DFT results

lead tin telluride Pb₃SnTe₄ [R-3m, #166] by optB88-vdW (remark: doubtful) -> direction-averaged hole mass mh (harmonic mean) 0.110 m0
K2Al2Po3Te [Fmm2] by DFT-LDA -> direction-averaged hole mass mh (harmonic mean) 0.470 m0, Hill shear modulus 14.90 GPa, E_VRH 37.00 GPa, max. Γ phonon freq. (computed cell) 314.7 cm-1, ν_VRH 0.241, polycrystalline longitudinal sound velocity 2.744 km s⁻¹